binary-encounter-Bethe (BEB) theory on Hartree-Fock orbitals with an ωB97M-V threshold run on gaseous SiHCl3, name: trichlorosilane (TCS) finished: peak total electron-impact ionisation cross-section = 11.8 Å²